Crystal & System & Theory & Remark & Result \\
\hline
bare Ru(0001) surface & reaction MoO2Cl2 → MoO2Cl* + Cl* at a full inhibitor layer of trimethoxy(propyl)silane (bound by Si(nPr)(OMe)3 → SiC6H15O3* + ½ H2; 1.9 per nm²), 1.57 nm² cell, gas at 10 Pa & transition-state theory on r²SCAN+rVV10 & not checked against measurements; from a constrained structure, not a true saddle; the adsorbed precursor is ionized, so this holds only at about one per cell; the inhibitors move aside, over an unknown barrier; the rate leaves out the wait in a deeper state, so may be far too fast; the top may be a constrained point on the way into the layer; with estimated vibrations & log10(net TOF / s⁻¹) at 250 °C, without competing reactions 3.7; log10(net TOF / s⁻¹) at 400 °C, without competing reactions 2.8; log10(net TOF / s⁻¹) at 550 °C, without competing reactions 2.3 \\
m-ZrO$_{2}$($\bar{1}$11) hydroxylated with 4.5 bridging OH nm⁻² & reaction O-H* + Hf(NMe2)4 → O-Hf(NMe2)3* + HNMe2 (Hf(NMe2)4 = tetrakis(dimethylamido)hafnium) at a full inhibitor layer of acetic acid (bound by AcOH + OH* → C2H3O2* + H2O; 4.5 per nm²), less one molecule per cell,, 1.33 nm² cell, gas at 10 Pa & transition-state theory on optB88-vdW//r²SCAN+rVV10 & not checked against measurements; from a constrained structure, not a true saddle; with estimated vibrations & log10(net TOF / s⁻¹) at 150 °C, without competing reactions 4.1; log10(net TOF / s⁻¹) at 250 °C, without competing reactions 3.8; log10(net TOF / s⁻¹) at 350 °C, without competing reactions 2.1 \\
β-Si3N4(0001) with 6.0 OH and 6.0 NH per nm², carrying the product of Ru(dmbd)(CO)3 → Ru(dmbd)(CO)2* + CO & reaction Ru(dmbd)(CO)2* + H2 → Ru(dmbd)(CO)(H2)* + CO, 1.50 nm² cell, gas at 10 Pa & transition-state theory on r²SCAN+rVV10 & not checked against measurements; the adsorbed and transition states count from slightly different forms of the surface; the reference surface relaxed to a lower form; the slab has a lower form & log10(net TOF / s⁻¹) at 150 °C, without competing reactions -16.3; log10(net TOF / s⁻¹) at 250 °C, without competing reactions -12.6; log10(net TOF / s⁻¹) at 350 °C, without competing reactions -10.0; log10(net TOF / s⁻¹) at 450 °C, without competing reactions -8.2 \\
non-crystalline SiO$_{2}$ with 4.1 surface OH groups per square nanometer & reaction [C2H3O2]* + HfCp2Me2 → Me* + [C2H3O2]Hf(C5H5)2Me (HfCp2Me2 = bis(cyclopentadienyl)dimethylhafnium) at a full inhibitor layer of acetic acid (bound by AcOH + OH* → C2H3O2* + H2O; 3.4 per nm²), 1.45 nm² cell, gas at 10 Pa & transition-state theory on ωB97M-V//r²SCAN+rVV10 & not checked against measurements; a higher saddle may lie on the way; an unconfirmed saddle; one patch of a glass that a learned potential made; the separated products may be too high; the slab has a lower form; with estimated vibrations & log10(net TOF / s⁻¹) at 150 °C, without competing reactions -6.6; log10(net TOF / s⁻¹) at 250 °C, without competing reactions -5.7; log10(net TOF / s⁻¹) at 350 °C, without competing reactions -5.1 \\
non-crystalline Al$_{2}$O$_{3}$ with 7.2 surface OH groups per square nanometer & reaction Mo(MeCp)(CO)2(NO) → Mo(MeCp)(CO)(NO)* + CO (Mo(MeCp)(CO)2(NO) = dicarbonyl(methylcyclopentadienyl)(nitrosyl)molybdenum) at a full inhibitor layer of aniline (bound by aniline + OH* → C6H6N* + H2O; 4.5 per nm²), less one molecule per cell,, 1.11 nm² cell, gas at 10 Pa & transition-state theory on r²SCAN+rVV10 & not checked against measurements; a higher saddle may lie on the way; from a constrained structure, not a true saddle; one patch of a glass that a learned potential made; the constraint may raise the top; the slab has a lower form; the true top may be higher; with estimated vibrations & log10(net TOF / s⁻¹) at 150 °C, without competing reactions -37.8; log10(net TOF / s⁻¹) at 250 °C, without competing reactions -31.1; log10(net TOF / s⁻¹) at 350 °C, without competing reactions -26.5 \\
amorphous MoO$_{3}$ with 4.1 × 10¹⁴ OH/cm² (model of Mo native oxide) & reaction Hacac → acac* + H* (by O-H scission; Hacac = acetylacetone (enol)), 1.46 nm² cell, gas at 10 Pa & transition-state theory on rev-vdW-DF2//r²SCAN+rVV10 & this method missed its lab check on sticking probabilities; a structure isn't fully relaxed; one patch of a glass that a learned potential made; the product can fall back, so it assumes a further step that takes 1 s; the product is barely a minimum; with estimated vibrations & log10(net TOF / s⁻¹) at 150 °C, without competing reactions -9.6; log10(net TOF / s⁻¹) at 250 °C, without competing reactions -10.6; log10(net TOF / s⁻¹) at 350 °C, without competing reactions -11.2; log10(net TOF / s⁻¹) at 450 °C, without competing reactions -11.6 \\
non-crystalline HfO$_{2}$ with 6.7 surface OH groups per square nanometer & reaction O-H* + MoCl5 → O-MoCl4* + HCl at a full inhibitor layer of acetylacetone (enol) (bound by Hacac + OH* → C5H7O2* + H2O; 3.3 per nm²), less one molecule per cell,, 1.19 nm² cell, gas at 10 Pa & transition-state theory on r²SCAN+rVV10 & not checked against measurements; one patch of a glass that a learned potential made; with estimated vibrations & log10(net TOF / s⁻¹) at 250 °C, without competing reactions 1.7; log10(net TOF / s⁻¹) at 400 °C, without competing reactions 1.1; log10(net TOF / s⁻¹) at 550 °C, without competing reactions 0.8 \\
Cu$_{2}$O(100) slab with 5.6 bridge-bonded OH per nm² (native Cu oxide model) & reaction [C4H9O3P]H* + Hf(NMe2)4 → [C4H9O3P]Hf(NMe2)3* + HNMe2 (Hf(NMe2)4 = tetrakis(dimethylamido)hafnium) at a full inhibitor layer of butylphosphonic acid (bound by BuPO3H2 + OH* → PC4H10O3* + H2O; 5.6 per nm²), less one molecule per cell,, 1.43 nm² cell, gas at 10 Pa & transition-state theory on optB88-vdW//r²SCAN+rVV10 & not checked against measurements; a higher saddle may lie on the way; a surface atom is drawn up, over an unknown barrier; from a constrained structure, not a true saddle; includes a rearrangement of the surface; its electronic state is in doubt; other bonds change too; the reference layer relaxed to a lower form; the top may be a constrained point on the way into the layer; with estimated vibrations & log10(net TOF / s⁻¹) at 150 °C, without competing reactions -22.9; log10(net TOF / s⁻¹) at 250 °C, without competing reactions -19.6; log10(net TOF / s⁻¹) at 350 °C, without competing reactions -17.3 \\
bare W(110) & reaction benzotriazole → C6H4N3* + H* (by C-H scission), 1.13 nm² cell, gas at 10 Pa & transition-state theory on rev-vdW-DF2//r²SCAN+rVV10 & this method missed its lab check on sticking probabilities; assumes that the H is carried off; with estimated vibrations & log10(net TOF / s⁻¹) at 150 °C, without competing reactions 4.4; log10(net TOF / s⁻¹) at 250 °C, without competing reactions 4.3; log10(net TOF / s⁻¹) at 350 °C, without competing reactions 4.3; log10(net TOF / s⁻¹) at 450 °C, without competing reactions 4.3 \\
bare Mo(110) surface & reaction [O]* + Ru(tmm)(CO)3 → [O]Ru(tmm)(CO)2* + CO (Ru(tmm)(CO)3 = tricarbonyl(trimethylenemethane)ruthenium) at a full inhibitor layer of acetic acid (bound by AcOH → C2H3O* + O* + ½ H2; 3.9 per nm²), less one molecule per cell,, 1.54 nm² cell, gas at 10 Pa & transition-state theory on rev-vdW-DF2//r²SCAN+rVV10 & not checked against measurements; from a constrained structure, not a true saddle; the product can fall back, so it assumes a further step that takes 1 s; the top may be a constrained point on the way into the layer; with estimated vibrations & log10(net TOF / s⁻¹) at 150 °C, without competing reactions -4.2; log10(net TOF / s⁻¹) at 250 °C, without competing reactions -6.0; log10(net TOF / s⁻¹) at 350 °C, without competing reactions -6.1 \\
pristine (100) surface of TiN & reaction Ru(chd)(CO)3 → Ru(chd)(CO)2* + CO* (Ru(chd)(CO)3 = tricarbonyl(1,3-cyclohexadiene)ruthenium), 1.16 nm² cell, gas at 10 Pa & transition-state theory on optB88-vdW//r²SCAN+rVV10 & r2SCAN+rVV10 missed its lab check on sticking probabilities; the product can fall back, so it assumes a further step that takes 1 s & log10(net TOF / s⁻¹) at 150 °C, without competing reactions 1.0; log10(net TOF / s⁻¹) at 250 °C, without competing reactions -2.1; log10(net TOF / s⁻¹) at 350 °C, without competing reactions -4.2; log10(net TOF / s⁻¹) at 450 °C, without competing reactions -5.7 \\
disordered RuO2 layer on Ru(0001), with 3.8 OH per nm² (a model of ruthenium's native oxide) & reaction O-H* + Hf(NMe2)4 → O-Hf(NMe2)3* + HNMe2 (Hf(NMe2)4 = tetrakis(dimethylamido)hafnium) at a full inhibitor layer of acetic acid (bound by AcOH + OH* → C2H3O2* + H2O; 3.8 per nm²), less one molecule per cell,, 1.57 nm² cell, gas at 10 Pa & transition-state theory on rev-vdW-DF2//r²SCAN+rVV10 & not checked against measurements; from a constrained structure, not a true saddle; its electronic state is in doubt; one patch of a glass that a learned potential made; other bonds change too; the reference layer relaxed to a lower form; with estimated vibrations & log10(net TOF / s⁻¹) at 150 °C, without competing reactions 4.1; log10(net TOF / s⁻¹) at 250 °C, without competing reactions 4.1; log10(net TOF / s⁻¹) at 350 °C, without competing reactions 4.0 \\
non-crystalline TiO$_{2}$ with 4.1 surface OH groups per square nanometer & reaction butanal → C4H7O* + H* (as an enolate), 1.46 nm² cell, gas at 10 Pa & transition-state theory on optB88-vdW//r²SCAN+rVV10 & r2SCAN+rVV10 missed its lab check on sticking probabilities; a by-product's leaving isn't counted; one patch of a glass that a learned potential made; the product can fall back, so it assumes a further step that takes 1 s; with estimated vibrations & log10(net TOF / s⁻¹) at 150 °C, without competing reactions -9.3; log10(net TOF / s⁻¹) at 250 °C, without competing reactions -10.0; log10(net TOF / s⁻¹) at 350 °C, without competing reactions -10.7; log10(net TOF / s⁻¹) at 450 °C, without competing reactions -11.2 \\
bare cubic TaN(100), distorted & reaction MoF6 → MoF5* + F*, 1.54 nm² cell, gas at 10 Pa & transition-state theory on r²SCAN+rVV10 & this method missed its lab check on sticking probabilities; a lower path may exist; a structure isn't fully relaxed; its electronic state is in doubt; the ideal slab's distortion is peculiar to this cell & log10(net TOF / s⁻¹) at 150 °C, without competing reactions 4.2; log10(net TOF / s⁻¹) at 250 °C, without competing reactions 4.2; log10(net TOF / s⁻¹) at 350 °C, without competing reactions 4.2; log10(net TOF / s⁻¹) at 450 °C, without competing reactions 4.1 \\
H-passivated Si(110) with a single H bonded to every outermost Si atom & reaction Si-H* + SiH3Cl → Si-SiH2Cl* + H2, 1.25 nm² cell, gas at 10 Pa & transition-state theory on HSE06-D3(BJ)//r²SCAN+rVV10 & r2SCAN+rVV10 missed its lab check on sticking probabilities; with estimated vibrations & log10(net TOF / s⁻¹) at 150 °C, without competing reactions -20.8; log10(net TOF / s⁻¹) at 250 °C, without competing reactions -16.6; log10(net TOF / s⁻¹) at 350 °C, without competing reactions -13.7; log10(net TOF / s⁻¹) at 450 °C, without competing reactions -11.6 \\